First-principles data

Crystal & Space group & Case & Theory & Quasiparticle weight Z at the Fermi level by G0W0 from r2SCAN & Narrowing of the bands at the Fermi level by G0W0 from r2SCAN [%] & Occupied bandwidth by G0W0 from r2SCAN [eV] \\
\hline
TaBa$_{2}$O$_{4}$ & I4/mmm & start: r²SCAN & G0W0@r2SCAN & 0.62 & 4 & 1.33 \\